transition-state theory on rev-vdW-DF2//r²SCAN+rVV10 (no better than guessing on published processes) predicts that the initial uptake of (2,4-dimethylpentadienyl)(ethylcyclopentadienyl)ruthenium with no inhibitor on H-passivated Si(100)-2×1 surface (one H per dimer atom) relative to amorphous SiO2 with 4.1 OH groups per nm² (partial pressure of the precursor: 10 Pa) (remark: this method missed its lab check on sticking probabilities; first steps on ideal surfaces, not a film's selectivity; one patch of a glass that a learned potential made; the limits are for a further step that takes 1 s or no time; the slab has a lower form; this approach missed its lab check on selectivity; uptake on SiO2 is rough) has a lower limit of log₁₀[r_uptake(H-terminated Si)/r_uptake(SiO2)] at 150 °C of -15.8 and an upper limit of the log10 uptake rate ratio, H-terminated Si vs. SiO2, at 150 °C of -6.4.